BaPtIn [P213]
functional: r2SCAN
wavelength of the reflectance dip: 660 nm
reflectance R(λ_dip): 38 %

SrPdGe [I41md]
functional: r2SCAN
wavelength of the reflectance dip: 410 nm
reflectance R(λ_dip): 40 %

Al₃GeRu₄ [Pmmm, No. 47]
functional: r2SCAN
wavelength of the reflectance dip: 610 nm
reflectance R(λ_dip): 22 %

GePt₆Y₂ [P3̄m1, No. 164]
functional: r2SCAN
wavelength of the reflectance dip: 520 nm
reflectance R(λ_dip): 50 %

CaIr₃Si₂ [Imma, No. 74]
functional: r2SCAN
wavelength of the reflectance dip: 560 nm
reflectance R(λ_dip): 37 %

La3MgCu3 [Cmcm]
functional: r2SCAN
wavelength of the reflectance dip: 390 nm
reflectance R(λ_dip): 41 %

Sc3Rh5 [Cmmm]
functional: r2SCAN
wavelength of the reflectance dip: 400 nm
reflectance R(λ_dip): 47 %

In₅Mg₅Sr₂ [Pmmm, No. 47]
functional: r2SCAN
wavelength of the reflectance dip: 520 nm
reflectance R(λ_dip): 66 %

Ba₂O₆ReTb [Fm3̄m, No. 225]
functional: r2SCAN
wavelength of the reflectance dip: 690 nm
reflectance R(λ_dip): 2 %

CaLa₅S₆ [C2/m, No. 12]
functional: r²SCAN+rVV10
wavelength of the reflectance dip: 540 nm
reflectance R(λ_dip): 14 %

Ag₂SnZr [P4/mmm, No. 123]
functional: r2SCAN
wavelength of the reflectance dip: 560 nm
reflectance R(λ_dip): 44 %

AuHLa [P4/nmm, No. 129]
functional: r2SCAN
wavelength of the reflectance dip: 550 nm
reflectance R(λ_dip): 30 %